DFT results

Crystal  Symmetry  System  Method  Remark  Result
monoclinic gallium oxide  -  point defect Ir_Ga, on Ga bonded to 6 O at 2.00 Å on average, magnetization 1 μB per cell at charge +1 and 0 μB per cell at charge 0  DD-r²SCAN  the host also self-traps holes; from an extrapolated curve; such barriers missed their lab check, and real ones can be far lower  classical hole capture barrier at charge 0 from the configuration coordinate diagram 1.48 eV
4H-SiC  P63mc  Ga on Si's site next to a vacancy of Si, on the hexagonal site of Si and the hexagonal site of Si, net spin 2 μB at charge -1 and 3 μB at charge -2  r²SCAN  the same atoms are lower as another defect; the spin is unsure; may be a broken-symmetry spin state; the pair isn't bound at some charges; such barriers missed their lab check, and real ones can be far lower  classical thermal barrier for electron capture from the 1D configuration-coordinate model, starting charge state -1 1.28 eV; Marcus electron-capture barrier, q = -1 1.31 eV; classical hole capture barrier at charge -2 from the configuration coordinate diagram 1.83 eV; non-radiative hole-capture barrier by Marcus theory, starting from charge state -2 1.59 eV
monoclinic zirconia  P2₁/c  point defect Mn_Zr, M_tot = 1 μ_B at q = +2, M_tot = 2 μ_B at q = +1  DD-r²SCAN  the spin is unsure; may be a broken-symmetry spin state; the host also self-traps holes; such barriers missed their lab check, and real ones can be far lower  classical hole capture barrier at charge +1 from the configuration coordinate diagram 0.00 eV; non-radiative hole-capture barrier by Marcus theory, starting from charge state +1 0.00 eV
antiferrodistortive strontium titanate  -  point defect Rh_Ti, M_tot = 1 μ_B at q = 0, M_tot = 0 μ_B at q = -1  HSE  the carrier changes its orbital on the way; depends on the cell's size; may include a distortion of the host itself; from an extrapolated curve; such barriers missed their lab check, and real ones can be far lower  classical hole capture barrier at charge -1 from the configuration coordinate diagram 0.06 eV
theta-alumina  -  point defect N_O, on O bonded to 3 Al at 1.79 Å on average, magnetization 0 μB per cell at charge +1 and 1 μB per cell at charge 0  HISS  a lower electronic state was found; such barriers missed their lab check, and real ones can be far lower  classical hole capture barrier at charge 0 from the configuration coordinate diagram 0.11 eV
wurtzite gallium nitride  -  Cd_Ga–V_Ga center, spin magnetic moments of 2 and 3 μB in charge states 0 and -1, respectively, metastable in charge state 0  r²SCAN  the same atoms are lower as another defect; may be a broken-symmetry spin state; the spin is unsure; from an extrapolated curve; such barriers missed their lab check, and real ones can be far lower  classical hole capture barrier at charge -1 from the configuration coordinate diagram 0.02 eV
BN  F-43m  vanadium (V, which isn't a vacancy) on B's site, net spin 2 μB at charge 0 and 3 μB at charge -1  DD-r²SCAN  from an extrapolated curve; such barriers missed their lab check, and real ones can be far lower  classical thermal barrier for electron capture from the 1D configuration-coordinate model, starting charge state 0 0.04 eV
diamond cubic Si  Fd-3m  Sn on Si's site next to Zn on Si's site, net spin 0 μB at charge 0 and 1 μB at charge -1  DD-r²SCAN  from an extrapolated curve; such barriers missed their lab check, and real ones can be far lower  classical thermal barrier for electron capture from the 1D configuration-coordinate model, starting charge state 0 1.07 eV
InGaZnO₄ (IGZO)  P2/m  Li_Zn–N_O center, ordered-cation cell, O site, neighbours 2 Ga + 2 Zn, d_avg = 2.03 Å, M = 0 μB (q = 0), M = 1 μB (q = -1), metastable at q = 0  r²SCAN  one charge is never the lowest (negative U); a lower electronic state was found; one charge would lose its carrier to a band; such barriers missed their lab check, and real ones can be far lower  classical thermal barrier for electron capture from the 1D configuration-coordinate model, starting charge state 0 0.93 eV; Marcus electron-capture barrier, q = 0 1.54 eV; classical hole capture barrier at charge -1 from the configuration coordinate diagram 0.29 eV; non-radiative hole-capture barrier by Marcus theory, starting from charge state -1 0.28 eV
bixbyite In2O3  Ia-3  Te on O's site, net spin 1 μB at charge +1 and 0 μB at charge 0  DD-r²SCAN  one charge is never the lowest (negative U); the host also self-traps holes; from an extrapolated curve; such barriers missed their lab check, and real ones can be far lower  classical hole capture barrier at charge 0 from the configuration coordinate diagram 0.94 eV
rutile SnO2  P42/mnm  Co on Sn's site, net spin 3 μB at charge 0 and 4 μB at charge -1, in a metastable form at charge 0  HSE  a lower electronic state was found; such barriers missed their lab check, and real ones can be far lower  classical thermal barrier for electron capture from the 1D configuration-coordinate model, starting charge state 0 0.22 eV; Marcus electron-capture barrier, q = 0 0.39 eV; non-radiative hole-capture barrier by Marcus theory, starting from charge state -1 0.00 eV
rutile titanium dioxide  -  point defect Pt_Ti, M_tot = 1 μ_B at q = -1, M_tot = 0 μ_B at q = -2  DD-r²SCAN  the spin is unsure; depends on the cell's size; such barriers missed their lab check, and real ones can be far lower  classical thermal barrier for electron capture from the 1D configuration-coordinate model, starting charge state -1 0.00 eV; Marcus electron-capture barrier, q = -1 0.00 eV